Task: estimate the r2SCAN meta-GGA result for the substitutional Al-Si pair (both on Cu sites) in cubic Cu (space group Fm-3m) (supercell of 108 sites, pair distance 3.61 Å, ideal sites 3.57 Å apart, 4 shared host neighbours).
Answer: shortest Si-Cu distance 2.51 Å and displacement of Si off the lattice site 0.02 Å